DFT results

HSE06 on r2SCAN geometries predicts that a Ga atom (neighbours O at 1.86, 1.87, 1.93, 1.95 and 2.17 Å; nearest metal Ga at 2.86 Å; 4.17 Å from the defect) at an O vacancy with one H 2.1 Å away (charge 0; as H on metal; the missing O was bonded to 3 Ga; the metals nearest to the vacant site are Ga at 1.7 Å, Ga at 2.2 Å, Ga at 2.4 Å, Ga at 3.2 Å and Ga at 3.4 Å) in amorphous In-Ga-O with In:Ga = 1:5 (remark: not checked against measurements; a learned potential made the glass; this method's Ga and In couplings were 30 to 70% too small in two measured radicals; the isotropic part lacks core polarization; this form is never the stable one in HSE06) has a ⁶⁹Ga isotropic HFC constant of 38.6 MHz, a ⁶⁹Ga principal hyperfine coupling (smallest in magnitude) of 36.9 MHz, a ⁶⁹Ga hyperfine principal value (intermediate in magnitude) of 37.5 MHz and a principal value of A(⁶⁹Ga) with the largest magnitude of 41.4 MHz.
r2SCAN gives a Ga atom (neighbours O at 1.83, 1.83, 1.86 and 1.88 Å; nearest metal Ga at 2.82 Å; 4.97 Å from the defect) at an O vacancy holding one H (charge 0; as H on metal; the missing O was bonded to 3 Ga; nearest metals Ga at 1.9 Å, Ga at 2.1 Å, Ga at 2.3 Å, Ga at 3.1 Å and Ga at 3.1 Å) in a-Ga2O3 (remark: not checked against measurements; a learned potential made the glass; this method's Ga and In couplings were 30 to 70% too small in two measured radicals; the isotropic part lacks core polarization; this form is never the stable one in HSE06) a ⁶⁹Ga isotropic HFC constant of 116 MHz, a ⁶⁹Ga principal hyperfine coupling (smallest in magnitude) of 112 MHz, a ⁶⁹Ga hyperfine principal value (intermediate in magnitude) of 113 MHz and a principal value of A(⁶⁹Ga) with the largest magnitude of 123 MHz.
r2SCAN gives a Ga atom (neighbours O at 1.86, 1.87, 1.88 and 1.89 Å; nearest metal Ga at 2.98 Å; 3.97 Å from the defect) at an O vacancy with one H 3.0 Å away (charge 0; as H on metal; the missing O was bonded to 2 In, 1 Ga and 1 Zn; the metals nearest to the vacant site are In at 2.0 Å, In at 2.1 Å, In at 2.5 Å, Zn at 2.6 Å and Ga at 3.2 Å) in In-Ga-Zn oxide (amorphous, 3:1:1 metal atomic ratio) (remark: not checked against measurements; a learned potential made the glass; this method's Ga and In couplings were 30 to 70% too small in two measured radicals; the isotropic part lacks core polarization; this form is never the stable one in HSE06) a ⁶⁹Ga isotropic HFC constant of 47.5 MHz, a ⁶⁹Ga principal hyperfine coupling (smallest in magnitude) of 44.1 MHz, a ⁶⁹Ga hyperfine principal value (intermediate in magnitude) of 44.4 MHz and a principal value of A(⁶⁹Ga) with the largest magnitude of 54.0 MHz.
HSE06 on r2SCAN geometries gives a Ga atom (neighbours O at 1.82, 1.87 and 1.89 Å; nearest metal Zn at 2.79 Å; 2.0 Å from the defect) with the most spin in its sphere at an O vacancy (charge +1; the missing O was bonded to 1 In and 2 Ga; nearest metals In at 1.4 Å, Ga at 2.0 Å, Ga at 2.4 Å, In at 3.3 Å and Zn at 3.5 Å) in In-Ga-Zn oxide (amorphous, 2:3:1 metal atomic ratio) (remark: not checked against measurements; a learned potential made the glass; this method's Ga and In couplings were 30 to 70% too small in two measured radicals; the isotropic part lacks core polarization; this form is never the stable one in HSE06) a ⁶⁹Ga isotropic HFC constant of 1355 MHz, a ⁶⁹Ga principal hyperfine coupling (smallest in magnitude) of 1291 MHz, a ⁶⁹Ga hyperfine principal value (intermediate in magnitude) of 1292 MHz and a principal value of A(⁶⁹Ga) with the largest magnitude of 1482 MHz.